formula & symmetry & system & method & remark & result \\
\hline
m-zirconium dioxide & - & substitutional tin impurity at the zirconium site (Sn_{Zr}), charge -1, spin 1/2, about C1 symmetry, nucleus: O with 3 Zr at 2.12 to 2.21 Å, 2.53 Å from the atom with the most spin & DFT-HSE06 & this charge is never the stable one & a_iso(¹⁷O) -31.8 MHz; anisotropic part b of the ¹⁷O hyperfine interaction (A∥ = a_iso + 2b) -5.34 MHz; ¹⁷O C_Q 0.95 MHz; quadrupole asymmetry parameter 0.79; Voronoi spin population of the atom 0.045 electrons; local s-channel spin population (PAW-sphere projection) 0.004 electrons \\
hafnium silicate & I41/amd & fluorine-hydrogen pair (F_{O}–H_{i}), charge -1, spin 1/2, about C1 symmetry, nucleus: O with 1 Si at 1.67 Å and 2 Hf at 2.09 to 2.14 Å, 4.73 Å from the atom with the most spin & r2SCAN on HSE06 geometries & this charge is never the stable one; in a test radical the isotropic part was over 25% off the all-electron value & a_iso(¹⁷O) -9.15 MHz; anisotropic part b of the ¹⁷O hyperfine interaction (A∥ = a_iso + 2b) -0.98 MHz \\
monoclinic hafnia & P21/c & zirconium-copper pair (Zr_{Hf}–Cu_{i}), charge 0, spin 1/2, about C1 symmetry, nucleus: O with 3 Hf at 2.12 to 2.22 Å and 1 Zr at 2.32 Å, 2.32 Å from the atom with the most spin & DFT-HSE06 & this charge is never the stable one & a_iso(¹⁷O) -10.9 MHz; anisotropic part b of the ¹⁷O hyperfine interaction (A∥ = a_iso + 2b) -6.86 MHz; ¹⁷O C_Q -0.50 MHz; quadrupole asymmetry parameter 0.07; Voronoi spin population of the atom 0.059 electrons; local s-channel spin population (PAW-sphere projection) 0.001 electrons \\
monoclinic gallium(III) oxide & - & iron-zinc pair (Fe_{Ga}–Zn_{Ga}), charge +2, spin 3, on the Ga site with 4 O at a mean 1.84 Å and the Ga site with 6 O at a mean 2.00 Å, about C1 symmetry, nucleus: O with 3 Ga at 1.87 to 2.04 Å, 5.77 Å from the atom with the most spin & PBEsol on HSE06 geometries & the ground state is unsure; not a gapped ground state in this method & a_iso(¹⁷O) -7.30 MHz; anisotropic part b of the ¹⁷O hyperfine interaction (A∥ = a_iso + 2b) -8.10 MHz; Voronoi spin population of the atom 0.305 electrons \\
α-Al2O3 & R-3c & Ga on Al's site next to La on Al's site, charge +1, spin 1/2, about C1 symmetry, nucleus: O with 2 Al at 1.89 to 1.94 Å, 1 Ga at 1.94 Å, 1 O at 2.13 Å and 1 La at 2.22 Å, 2.13 Å from the atom with the most spin & DD-PBE0 on HSE06 geometries & - & a_iso(¹⁷O) -74.3 MHz; anisotropic part b of the ¹⁷O hyperfine interaction (A∥ = a_iso + 2b) -52.8 MHz; ¹⁷O C_Q -4.36 MHz; Voronoi spin population of the atom 0.303 electrons \\
HZO & Pc & fluorine-gallium pair (F_{O}–Ga_{Hf}), polar orthorhombic phase, Hf and Zr in alternate (001) planes, charge -1, spin 1/2, on the O site with 2 Hf and 1 Zr at a mean 2.11 Å, about C1 symmetry, nucleus: O with 1 Ga at 1.97 Å, 1 Hf at 2.09 Å and 1 Zr at 2.10 Å, 1.97 Å from the atom with the most spin & PBEsol on HSE06 geometries & this charge is never the stable one & a_iso(¹⁷O) -101 MHz; anisotropic part b of the ¹⁷O hyperfine interaction (A∥ = a_iso + 2b) -11.4 MHz; ¹⁷O C_Q -2.78 MHz; Voronoi spin population of the atom 0.083 electrons \\
α-quartz silica & - & boron-sulfur pair (B_{Si}–S_{O}), charge 0, spin 1/2, about C1 symmetry, nucleus: O with 2 Si at 1.61 Å, 3.02 Å from the atom with the most spin & DFT-HSE06 & - & a_iso(¹⁷O) -7.56 MHz; anisotropic part b of the ¹⁷O hyperfine interaction (A∥ = a_iso + 2b) -2.22 MHz; ¹⁷O C_Q -5.37 MHz; quadrupole asymmetry parameter 0.17; Voronoi spin population of the atom 0.016 electrons; local s-channel spin population (PAW-sphere projection) 0.001 electrons \\